Simulation summary

pyrite-type SiP2 (Pa-3) (no spin) was studied in DFT (PBE), where its K0 equals 110 GPa. In experiments on SiP2 (phase not stated), the bulk modulus is 128.4 GPa (298 K).
Within r2SCAN+rVV10, TlLu2CuS4 (R3m) is found to have a K0 of 66 GPa.
Fe2NbP2 (Pnma) was studied in r2SCAN meta-GGA, where its K0 equals 218 GPa.
Within r2SCAN meta-GGA, ThMgAl (I4/mmm) (no spin) is found to have a K0 of 63 GPa.
Within r2SCAN meta-GGA, ThGdCe6 (I4mm) is found to have a K0 of 17 GPa.
Within r2SCAN meta-GGA, Rh2CaSi2 (I4/mmm) is found to have a K0 of 131 GPa.
Within r2SCAN+rVV10, RbAlF4 (I4/mcm) is found to have a K0 of 59 GPa.
Within r2SCAN meta-GGA, TiOsSi (Pnma) (no spin) is found to have a K0 of 225 GPa.
MgGd2GeO6 (P2_1/c) was studied in r2SCAN meta-GGA, where its K0 equals 175 GPa.
Within r2SCAN meta-GGA, Cd5Li4Se4S3 (I-4m2) (spin polarization neglected) is found to have a K0 of 48 GPa.
Ni3Ta2Si (P6_3/mmc) was studied in r2SCAN meta-GGA, where its K0 equals 240 GPa.
VO(PO4) (P-1) was studied in r2SCAN+rVV10, where its K0 equals 60 GPa.
Within r2SCAN+rVV10, PbPd2La2 (P4/mbm) is found to have a K0 of 80 GPa.
Within r2SCAN+rVV10, Be4CaCN2 (P4/mmm) is found to have a K0 of 169 GPa.
BaSbO5H3 (P1) was studied in r2SCAN+rVV10, where its K0 equals 77 GPa.
Y2O5C (Cmcm) was studied in r2SCAN meta-GGA, where its K0 equals 139 GPa.
Within r2SCAN meta-GGA, Ti2ThLa2N6 (I4/mmm) (spin polarization neglected) is found to have a K0 of 182 GPa.
HfEuN2 (Fd-3m) was studied in r2SCAN meta-GGA, where its K0 equals 186 GPa.
Within r2SCAN meta-GGA, Re3UB2 (P6/mmm) is found to have a K0 of 272 GPa.
Within r2SCAN+rVV10, Au2AgI3 (P-42_1m) is found to have a K0 of 17 GPa.
Al2Pa (P6_3/mmc) was studied in r2SCAN meta-GGA, where its K0 equals 100 GPa.
Within r2SCAN meta-GGA, pyrite-type NiSe2 (Pa-3) is found to have a K0 of 77 GPa.
ordered Rb0.5K1.5PtC2 (P6_3mc) was studied in r2SCAN meta-GGA, where its K0 equals 43 GPa.
Within r2SCAN meta-GGA, BeRh6ZrSc (F-43m) is found to have a K0 of 206 GPa.